Calculations on a Cl atom (bonded to Si of the surface) of reacted SOCl2 (split into ClOS (on Si) and Cl (on Si)) on 2×1-reconstructed Si(100) slab with both atoms of every dimer singly H-terminated (surface coverage 0.85 nm⁻²) with r2SCAN+rVV10 (remark: other products may be lower) yield a Cl–Si bond length to the surface of 2.08 Å and a height above the topmost non-hydrogen atom of the adsorbate-free surface of 2.0 Å.
With r2SCAN+rVV10, we obtain for a Cl atom (in Cl2Si; bonded to Si) of reacted SiHCl3 (split into Cl2Si (on Ir), H (on Ir) and Cl (on Ir)) on Ir(111) (clean surface) (surface coverage 0.98 nm⁻²) (remark: other products may be lower) a Cl–Si bond length of 2.04 Å and a height above the topmost non-hydrogen atom of the adsorbate-free surface of 3.6 Å.
Calculations on a Cl atom (in Cl2Si; bonded to Si, and to W of the surface) of reacted Si2Cl6 (split into ClSi (on W), Cl2Si (on W) and 3 × Cl (on W)) on W(110) (clean surface) (surface coverage 0.88 nm⁻²) with r2SCAN+rVV10 (remark: other products may be lower) yield a Cl–Si bond length of 2.30 Å, a Cl–W bond length to the surface of 2.58 Å and a height above the topmost non-hydrogen atom of the adsorbate-free surface of 2.7 Å.
With r2SCAN+rVV10, we obtain for a Cl atom (bonded to Si of the surface) of the adsorbed product of the step HfCl4 → HfCl3* + Cl* on bare β-Si3N4 (0001) surface (surface coverage 0.67 nm⁻²) (remark: the surface is metastable, as it has a lower form; the product may have lower forms) a Cl–Si bond length to the surface of 2.06 Å and a height above the topmost non-hydrogen atom of the adsorbate-free surface of 1.5 Å.
Calculations on a Cl atom (bonded to Si of the surface) of reacted Si2Cl6 (split into Cl5Si2 (on O) and Cl (on Si)) on dried amorphous SiO2, with strained, exposed Si and 1.4 free OH per nm² (coverage 0.69 per nm²) with r2SCAN+rVV10 (remark: one small patch, and a learned potential made the glass; the surface is metastable, as it has a lower form; other products may be lower) yield a Cl–Si bond length to the surface of 2.03 Å and a height above the topmost non-hydrogen atom of the adsorbate-free surface of 0.3 Å.
With r2SCAN+rVV10, we obtain for a Cl atom (bonded to Si of the surface; one of 2 alike) of reacted WCl6 (split into Cl4W (on Ni and Si) and 2 × Cl (on Si)) on bare NiSi(010), in the setting Pnma, whose b is the shortest axis (coverage 0.89 per nm²) (remark: the thin slab distorts; the surface is metastable, as it has a lower form; other products may be lower) a Cl–Si bond length to the surface of 2.08 Å and a height above the topmost non-hydrogen atom of the adsorbate-free surface of 2.0 Å.
With r2SCAN+rVV10, we obtain for a Cl atom (in Cl2HSi; bonded to Si; one of 2 alike) of reacted SiHCl3 (split into Cl2HSi (on Ni) and Cl (on Al and Ni)) on bare NiAl(110) surface (surface coverage 1.08 nm⁻²) (remark: other products may be lower) a Cl–Si bond length of 2.13 Å and a height above the topmost non-hydrogen atom of the adsorbate-free surface of 2.9 Å.
With r2SCAN+rVV10, we obtain for a Cl atom (bonded to Si) of intact adsorbed SiCl4 on hydroxyl-covered monoclinic HfO2(-111) with OH densities of 2.3 nm⁻² (terminal) and 2.3 nm⁻² (bridging) (surface coverage 0.76 nm⁻²) (remark: at best metastable, as a reacted form is lower) a Cl–Si bond length of 2.04 Å and a height above the topmost non-hydrogen atom of the adsorbate-free surface of 3.3 Å.
With r2SCAN+rVV10, we obtain for a Cl atom (in ClH2Si; bonded to Si, and to Ti of the surface) of reacted SiH2Cl2 (split into ClH2Si (on Ti) and Cl (on Ti)) on bare TiN(100) surface (surface coverage 0.86 nm⁻²) (remark: other products may be lower) a Cl–Si bond length of 2.25 Å, a Cl–Ti bond length to the surface of 2.60 Å and a height above the topmost non-hydrogen atom of the adsorbate-free surface of 2.5 Å.
Calculations on a Cl atom (bonded to Si, and to Ru of the surface) of intact adsorbed SiH3Cl on bare RuAl(110) surface (surface coverage 1.00 nm⁻²) with r2SCAN+rVV10 (remark: at best metastable, as a reacted form is lower) yield a Cl–Si bond length of 2.09 Å, a Cl–Ru bond length to the surface of 2.59 Å and a height above the topmost non-hydrogen atom of the adsorbate-free surface of 2.7 Å.
With r2SCAN+rVV10, we obtain for a Cl atom (in Cl2Si; bonded to Si; one of 2 alike) of reacted SiCl2 (turned into Cl2HOSi (with OH from the slab, on Al)) on amorphous Al2O3 with a surface OH density of 7.2 nm⁻² (surface coverage 0.90 nm⁻²) (remark: one small patch, and a learned potential made the glass; the surface is metastable, as it has a lower form; other products may be lower) a Cl–Si bond length of 2.09 Å and a height above the topmost non-hydrogen atom of the adsorbate-free surface of 1.0 Å.
Calculations on a Cl atom (in ClSi; bonded to Si) of reacted Si2Cl6 (split into Cl3Si2 (on Co) and 3 × Cl (on Co)) on bare Co(0001) (coverage 1.19 per nm²) with r2SCAN+rVV10 (remark: other products may be lower) yield a Cl–Si bond length of 2.04 Å and a height above the topmost non-hydrogen atom of the adsorbate-free surface of 3.7 Å.